LDA gives Mg6CdHgZn4O12 [P1] (remark: doubtful: the cell isn't fully relaxed) a mean electron effective mass of 0.23 electron masses.

mBJ predicts that In2PSb [Cm] has a mean electron effective mass of 0.04 electron masses.

r2SCAN+D4 gives aluminum chloride (AlCl3) [C2/m] a mean electron effective mass of 1.01 electron masses.

PBEsol predicts that Cd4S3O [P-43m] (remark: doubtful: the gap is so narrow that the bands may be inverted) has a mean electron effective mass of 0.05 electron masses.